GGA-PBEsol run on ordered Cd0.5Hg0.5S (No. 33), -0.75% (001) biaxial strain finished: energy difference ΔE with respect to the unstrained lattice = 0.833 meV atom⁻¹, average in-plane normal stress (+ tensile, − compressive) = -0.711 GPa